r²SCAN run on ordered Sr0.5Ca0.5ZrO3 (No. 11) finished: net magnetic moment = 0.00 μB/atom
HSE06 run on CsNb2Cl7 (Fdd2) finished: computed least direct gap = 1.75 eV, density = 3.25 g/cm³